Computed values

DFT-LDA gives PbClI (P3m1) (with the lattice vectors of CaClI) (remark: without LO-TO splitting) an ω_max(Γ) of 192 1/cm. vdW-DF-C09 gives PbSnS2 (Amm2) (remark: without LO-TO splitting) an ω_max(Γ) of 248 1/cm. r2SCAN meta-GGA gives delta-Al3Ni2 (uniaxially strained by -3% along [11-20]) (remark: without LO-TO splitting) an ω_max(Γ) of 401 1/cm. r2SCAN meta-GGA gives Pd2CuIn (P4/mmm) (remark: without LO-TO splitting) an ω_max(Γ) of 204 1/cm. PET-OMAD-S (machine-learned potential) predicts that stannite Cu2HgGeTe4 (I-42m) (remark: without LO-TO splitting) has an ω_max(Γ) of 216 1/cm. r2SCAN meta-GGA predicts that Al4BAs4Sb (R3m) (remark: without LO-TO splitting) has an ω_max(Γ) of 623 1/cm. PET-OMAD-S (machine-learned potential) gives TiNb2VN4 (Pmm2) (remark: without LO-TO splitting) an ω_max(Γ) of 698 1/cm. r2SCAN meta-GGA predicts that Sn2Ge3SeTe4 (Imm2) (remark: without LO-TO splitting) has an ω_max(Γ) of 179 1/cm. r2SCAN meta-GGA predicts that CuNb2S5O (P1) (+3% uniaxial strain along [010]) (remark: without LO-TO splitting) has an ω_max(Γ) of 668 1/cm. PET-MAD-S 1.6 (machine-learned potential) gives RbKCdO2 (I4mm) (remark: without LO-TO splitting) an ω_max(Γ) of 622 1/cm. HSE06 hybrid DFT gives In5AlN6 (Cmmm) (remark: without LO-TO splitting) an ω_max(Γ) of 616 1/cm. GGA-PBEsol predicts that NbNi2Si2 (P4/mbm) (remark: without LO-TO splitting) has an ω_max(Γ) of 390 1/cm. GGA-PBEsol predicts that Be2SnGeP4 (I-4) (-0.5% biaxial strain in the (001) plane) (remark: without LO-TO splitting) has an ω_max(Γ) of 622 1/cm. GGA-PBEsol gives MgCrO4 (Cmcm) (remark: without LO-TO splitting) an ω_max(Γ) of 1014 1/cm. HSE06 hybrid DFT predicts that Cs3Au2I (Immm) (remark: without LO-TO splitting) has an ω_max(Γ) of 70 1/cm. GGA-PBEsol predicts that VAu (P21/m) (remark: without LO-TO splitting) has an ω_max(Γ) of 290 1/cm. r2SCAN meta-GGA predicts that Ta4Pd (I4/mmm) (remark: without LO-TO splitting) has an ω_max(Γ) of 184 1/cm. r²SCAN+D3(BJ)-ATM gives YInSe3 (Pnma) (remark: without LO-TO splitting) an ω_max(Γ) of 220 1/cm. rev-vdW-DF2 predicts that Ba2Cu (I4/mmm) (remark: without LO-TO splitting) has an ω_max(Γ) of 98 1/cm. GGA-PBEsol predicts that Y6Zn3AlGa2 (Immm) (uniaxially strained by +1.2% along [001]) (remark: without LO-TO splitting) has an ω_max(Γ) of 260 1/cm. GGA-PBEsol gives Na3Sr3AsSb2 (P-62m) (remark: without LO-TO splitting) an ω_max(Γ) of 203 1/cm. PET-MAD-S 1.6 (machine-learned potential) gives CaCo2Si2 (I4/mmm) (under biaxial strain of +1.2% in the (001) plane) (remark: without LO-TO splitting) an ω_max(Γ) of 379 1/cm. HSE06 hybrid DFT gives CdAlPSe (R3m) (remark: without LO-TO splitting) an ω_max(Γ) of 406 1/cm. GGA-PBEsol predicts that Sr2CaRuS6 (I4/m) (remark: without LO-TO splitting) has an ω_max(Γ) of 394 1/cm. r2SCAN meta-GGA gives RbTaF6 (Fm-3m) (remark: without LO-TO splitting) an ω_max(Γ) of 693 1/cm. PET-MAD-S 1.6 (machine-learned potential) predicts that FrCs2TaO4 (I-42m) (remark: without LO-TO splitting) has an ω_max(Γ) of 827 1/cm. r2SCAN meta-GGA predicts that FePtNi2 (P4/mmm) (remark: without LO-TO splitting) has an ω_max(Γ) of 250 1/cm. PET-OMat-S (machine-learned potential) gives quaternary Heusler MnCoNiAl (remark: without LO-TO splitting) an ω_max(Γ) of 323 1/cm. HSE06 hybrid DFT predicts that Mg2La2Sb2N (I4/mmm) (remark: without LO-TO splitting) has an ω_max(Γ) of 418 1/cm. HSE06 hybrid DFT predicts that D019 Mn3Ge (remark: without LO-TO splitting) has an ω_max(Γ) of 236 1/cm. r2SCAN meta-GGA predicts that Zr2Al (I4/mcm) (uniaxially strained by +1.5% along [100]) (remark: without LO-TO splitting) has an ω_max(Γ) of 367 1/cm. PET-OMAD-S+D3(BJ) (machine-learned potential) predicts that tetragonal CHN (I4mm) (remark: without LO-TO splitting) has an ω_max(Γ) of 3014 1/cm.